DFT results

| Compound | Case | Functional | Remark | Energy relative to the wurtzite film [meV per formula unit] |
|---|---|---|---|---|
| planar-constrained hexagonal h-GaN with 16.7% of the cations replaced by In | wz (0001) in-plane lattice, ε∥ = +2%, 1 SQS, Ga40In8N48 | HSE06 on r2SCAN+rVV10 geometries | not checked against measurements | 463.5 |
| layered hexagonal AlN alloyed with Ca and Ti (8.33% and 8.33% of the cation sublattice, respectively), flat layers imposed | wz (0001) in-plane lattice, ε∥ = -1%, 1 SQS, Al40Ca4Ti4N48 | r2SCAN | not checked against measurements | 447.5 |